First-principles data

SiMoN$_{2}$ (space group #123) by r²SCAN => density of states within about 0.2 eV of the Fermi energy 0.559 states/eV per atom, mean Fermi speed 5.951 10⁵ m/s
CoPtCu$_{6}$ (space group #187) by LAK => density of states within about 0.2 eV of the Fermi energy 0.417 states/eV per atom, degree of spin polarisation around E$_{F}$ -31.52 %, largest single-site spin moment (m$_{max}$) 2.044 Bohr magnetons
Ti$_{4}$Al$_{2}$CN (space group #164), +2.25% (0001) biaxial strain, out-of-plane dimension fixed by SCAN => density of states within about 0.2 eV of the Fermi energy 0.422 states/eV per atom
ordered Ta$_{0.5}$Nb$_{0.5}$N (space group #12), shear strain of +4.5% between the [001] and [010] directions by RPBE => density of states within about 0.2 eV of the Fermi energy 0.327 states/eV per atom
AlP (space group P-6m2), at 2 GPa by LDA (VWN) => density of states within about 0.2 eV of the Fermi energy 0.328 states/eV per atom, mean Fermi speed 11.09 10⁵ m/s
HfAu2 (space group I4/mmm) by GGA-PBE => density of states within about 0.2 eV of the Fermi energy 0.514 states/eV per atom, mean Fermi speed 3.068 10⁵ m/s
IrNiGe (space group #194) by LDA => density of states within about 0.2 eV of the Fermi energy 0.558 states/eV per atom
MgCuO2 (space group No. 187) by LDA => density of states within about 0.2 eV of the Fermi energy 0.455 states/eV per atom, mean Fermi speed 2.842 10⁵ m/s
Co$_{4}$HfNbSi$_{4}$ (space group #65), (010) biaxial strain, ε = +2.4% by GGA-PBE => density of states within about 0.2 eV of the Fermi energy 0.627 states/eV per atom, strain energy per atom 15.41 meV atom⁻¹, mean biaxial stress (tension positive) 7.409 GPa
Nb$_{2}$W$_{3}$ (space group #69), +3% (001) biaxial strain, out-of-plane dimension fixed by AM05 => density of states within about 0.2 eV of the Fermi energy 0.566 states/eV per atom, strain energy per atom 51.06 meV atom⁻¹, mean biaxial stress (tension positive) 15.55 GPa
Pd$_{3}$Ir$_{3}$GeSi$_{2}$ (space group #174) by rSCAN => density of states within about 0.2 eV of the Fermi energy 0.611 states/eV per atom
Ti$_{2}$W$_{3}$ (space group #69), (010) biaxial strain, ε = -0.75% by GGA-PBE => density of states within about 0.2 eV of the Fermi energy 1.138 states/eV per atom, strain energy per atom 2.144 meV atom⁻¹, mean biaxial stress (tension positive) -2.628 GPa
Ni$_{3}$Pt (space group #44) by GGA-PBEsol => density of states within about 0.2 eV of the Fermi energy 1.819 states/eV per atom, mean Fermi speed 1.868 10⁵ m/s, degree of spin polarisation around E$_{F}$ -76.75 %, largest single-site spin moment (m$_{max}$) 0.706 Bohr magnetons, directionally averaged bare plasma frequency 5.294 eV, direction-averaged ρλ 6.017 10⁻¹⁶ Ω m²
IrCuAl2 (space group P63mc), +2.4% uniaxial strain along [1-100] by optB88-vdW => density of states within about 0.2 eV of the Fermi energy 0.436 states/eV per atom, strain energy per atom 4.525 meV atom⁻¹, uniaxial stress σ (positive in tension) 3.844 GPa
Ti$_{3}$SSe$_{5}$ (space group #156) by GGA-PBEsol => density of states within about 0.2 eV of the Fermi energy 0.302 states/eV per atom
MgAl (space group #187) by LDA (remark: doubtful: the k-mesh, or the interpolation on it, may be too coarse) => density of states within about 0.2 eV of the Fermi energy 0.465 states/eV per atom, mean Fermi speed 11.25 10⁵ m/s